Computed values

## Se3TeZn4 [Amm2, orthorhombic]
optB88-vdW results
directional harmonic mean hole mass ⟨1/mh*⟩⁻¹: 0.201 m_e

## As3Li4PZn4 [P-43m, cubic]
PBE results
directional harmonic mean hole mass ⟨1/mh*⟩⁻¹: 0.136 m_e
shear modulus (VRH average): 42.76 GPa
aggregate Young's modulus Y (VRH): 102.4 GPa
highest zone-center phonon frequency of the computed cell: 366.8 cm⁻¹
ΔE_mix vs. F-43m LiZnAs and F-43m LiZnP: 3.722 meV per atom
Poisson's ratio (Voigt–Reuss–Hill average): 0.197

## BaO6SrTiZr [Pmmm, orthorhombic]
rSCAN results
directional harmonic mean hole mass ⟨1/mh*⟩⁻¹: 1.280 m_e

## BiSbTe3 [R3m, rhombohedral], freestanding sheet, 1L
PBE+D3(BJ) results
directional harmonic mean hole mass ⟨1/mh*⟩⁻¹: 0.376 m_e

## C6Ge4SiSn [Cm, monoclinic]
r2SCAN results
directional harmonic mean hole mass ⟨1/mh*⟩⁻¹: 0.387 m_e
ΔE_mix vs. Cm SnSi5C6 and Cm SnGe5C6: 11.44 meV per atom

## CaCdO6Sn2 [R3, rhombohedral]
PBEsol results
directional harmonic mean hole mass ⟨1/mh*⟩⁻¹: 2.099 m_e
shear modulus (VRH average): 50.84 GPa
aggregate Young's modulus Y (VRH): 134.3 GPa
highest zone-center phonon frequency of the computed cell: 572.0 cm⁻¹
ΔE_mix vs. R-3 CaSnO3 and R-3 CdSnO3: -5.055 meV per atom
Poisson's ratio (Voigt–Reuss–Hill average): 0.321

## KNa2TaNb2O9 [Pm]
PBEsol results
remark: doubtful
directional harmonic mean hole mass ⟨1/mh*⟩⁻¹: 1.562 m_e

## MoS5SeW2 [Cm, monoclinic], freestanding sheet, 1L
LDA results
directional harmonic mean hole mass ⟨1/mh*⟩⁻¹: 0.654 m_e

## BN (boron nitride) [P-6m2, hexagonal]
LDA results
remark: doubtful
directional harmonic mean hole mass ⟨1/mh*⟩⁻¹: 0.896 m_e

## HfO14SnTi2Y4 [C2/m, monoclinic]
TPSS results
remark: doubtful
directional harmonic mean hole mass ⟨1/mh*⟩⁻¹: 1.141 m_e

## Al3F12Ga [Im-3m, cubic]
PBEsol results
remark: doubtful
directional harmonic mean hole mass ⟨1/mh*⟩⁻¹: 2.902 m_e

## Ge3STe2 [Cm]
AM05 results
directional harmonic mean hole mass ⟨1/mh*⟩⁻¹: 0.070 m_e

## SSb6Te8 [C2/m, monoclinic], freestanding sheet, 1L
PBE+D3(BJ) results
remark: doubtful
directional harmonic mean hole mass ⟨1/mh*⟩⁻¹: 0.254 m_e

## Cd3ZnTe3Se [R3m]
PBEsol results
directional harmonic mean hole mass ⟨1/mh*⟩⁻¹: 0.171 m_e
shear modulus (VRH average): 14.73 GPa
aggregate Young's modulus Y (VRH): 40.03 GPa
highest zone-center phonon frequency of the computed cell: 198.4 cm⁻¹
ΔE_mix vs. P-43m Cd3ZnSe4 and P-43m Cd3ZnTe4: 10.75 meV per atom
Poisson's ratio (Voigt–Reuss–Hill average): 0.358

## K5P3Sr2 [I4/mmm, tetragonal]
PBEsol results
directional harmonic mean hole mass ⟨1/mh*⟩⁻¹: 0.654 m_e

## Al3As2GaSb2 [Pm, monoclinic]
WC results
directional harmonic mean hole mass ⟨1/mh*⟩⁻¹: 0.147 m_e

## BiK2NbO6 [Fm-3m, cubic]
r2SCAN results
remark: doubtful
directional harmonic mean hole mass ⟨1/mh*⟩⁻¹: 1.446 m_e

## CdMgO8S2 [Amm2, orthorhombic]
PBEsol results
remark: doubtful
directional harmonic mean hole mass ⟨1/mh*⟩⁻¹: 2.934 m_e

## GaInO6Sc2 [Cm, monoclinic]
SCAN results
directional harmonic mean hole mass ⟨1/mh*⟩⁻¹: 3.182 m_e

## Cd2MgO4Zn [Amm2, orthorhombic]
SCAN results
directional harmonic mean hole mass ⟨1/mh*⟩⁻¹: 0.523 m_e
ΔE_mix vs. Amm2 MgZn3O4 and Amm2 MgCd3O4: -0.436 meV per atom

## AlHg2In3Se8 [C2, monoclinic]
PBE+D3 results
directional harmonic mean hole mass ⟨1/mh*⟩⁻¹: 0.214 m_e

## AlAs2Ga [Cm, monoclinic]
r²SCAN+D3(BJ) results
directional harmonic mean hole mass ⟨1/mh*⟩⁻¹: 0.195 m_e

## rhombohedral perovskite lanthanum aluminium oxide
optB88-vdW results
directional harmonic mean hole mass ⟨1/mh*⟩⁻¹: 1.642 m_e

## CdMgO4Zn2 [Amm2, orthorhombic]
PBE results
directional harmonic mean hole mass ⟨1/mh*⟩⁻¹: 0.522 m_e